Calculated properties

Crystal & Symmetry & Method & Incompressibility [GPa] \\
\hline
AlScGe & I4/mmm, no. 139 & GGA-PBEsol & 95 \\